ZnO [I4cm], (110) surface, 13.5 Å film / DFT-r2SCAN / electron affinity 4.44 eV; vs measured: ZnO (P63mc): electron affinity 4.2 eV (approximate)
SiSb2Te4 [R-3m], sheet, 2 layers / rev-vdW-DF2 / electron affinity 4.33 eV